DFT results

compound, space group, case, method, defect formation energy [eV]
NaLaCoWO6, P2_1/m, "neutral vacancy on the Na sublattice (VNa), 40-atom cell, from the pure elements", r²SCAN, 2.90